Ta4Pd [I4/m] by r²SCAN -> volume 17.5 Å³ per atom
HgCoS2 [R-3m] by GGA-PBEsol -> bulk modulus 73 GPa